First-principles data

Compound  Space group  Case  Theory  Calculated energy band gap [eV]  lab value
B4 zinc oxide  -  -1% biaxial strain in the (10-10) plane  TASK  2.04  unstrained ZnO (P63mc): band gap 3.35 eV (300 K)
Ba2CaSiO5  P-42m, tetragonal  -  TM  2.53  -
K2NiF4-type barium orthostannate  -  +1.6% biaxial strain in the (001) plane, other dimensions held  optB88-vdW  2.07  -
Cs2Li2SeTe  P4mm  -  PBEsol+D3(BJ)  2.26  -